PaAsSe in P4/nmm by r2SCAN+rVV10 → energy of formation -1.33 eV/atom
PaNbO5 in Pbcm, No. 57, element: O by harmonic phonons in HSE06 (as a correction to r2SCAN's) → lowest optical phonon at Γ (negative if imaginary) by HSE06 51 cm⁻¹, highest phonon at Γ without the LO shift by HSE06 869 cm⁻¹, lowest phonon among the waves that double the cell (negative if imaginary) by HSE06 30 cm⁻¹, most imaginary phonon (negative, or 0 if there is none) by HSE06 0 cm⁻¹, top of the phonon spectrum by HSE06 998 cm⁻¹, mean phonon frequency by HSE06 345 cm⁻¹
Ba2Ge in Fm-3m by G0W0 with spin-orbit coupling → calculated band gap 0.30 eV
CuAl4 in P4/nmm, No. 129 by r2SCAN, for the best-conducting or the mean polarisation → energy of the lowest plasmon for the best-conducting or the mean polarisation 16.15 eV
Li2Si in R-3m, No. 166 by G0W0 from r2SCAN → lifetime of electrons at 2 eV by G0W0 5.6 fs, inelastic mean free path of electrons at 2 eV by G0W0 3.1 nm, inelastic mean free path of electrons at 5 eV by G0W0 1.2 nm, lifetime of holes at 2 eV by G0W0 5.4 fs, inelastic mean free path of holes at 2 eV by G0W0 2.0 nm
Ni2GaAl2 in P-3m1, No. 164, spin-orbit: if heavy by phonons alone in r2SCAN, at 300 K → phonon-limited resistivity at 300 K 5.60 μΩ cm, mean free path of electrons at 300 K in r2SCAN, with any correction for spin-orbit coupling 27.6 nm
Mg2GaSbN4 in I-4, No. 82 by r2SCAN → energy of formation -0.55 eV/atom
tricobalt phosphide (Co3P) in Pnma, No. 62, (100)-oriented surface by r2SCAN → surface energy 1.53 J/m2
Y2Al3Ge in R-3m, No. 166 by r2SCAN → volume 19.8 Å³/atom
LiGaGe2Si5As2 in Cm, No. 8 by r2SCAN+rVV10 → density 3.73 g/cm³, cohesive energy 4.07 eV/atom
La3Pd3Se4 in I-43d, (210) surface by r2SCAN → surface energy 0.60 J/m2
K5Na2Mg7H8F13 in P-4m2 by r2SCAN → density 2.56 g/cm³, energy above competing phases 29 meV/atom, cohesive energy 3.69 eV/atom